SiF₃-N(SiH₃)₂ + H2O reaction in aqueous solution (H₂PO₄⁻-assisted Si–N cleavage, silicon nitride cluster model), 3 additional explicit H₂O, etchant at 1 mol L⁻¹, associative reaction path; r2SCAN-D4/SMD//B3LYP-D4 (remark: this method missed its lab check; the change with temperature is unreliable; another path, with a much lower barrier, may be taken instead; ωB97M-V's Si-N barriers are far below those from measured etch rates); lg(k/s⁻¹) per bond from Eyring theory at 80 °C and c(etchant) = 1 mol/L: 6.2; lg(k/s⁻¹) per bond from Eyring theory at 160 °C and c(etchant) = 1 mol/L: 5.6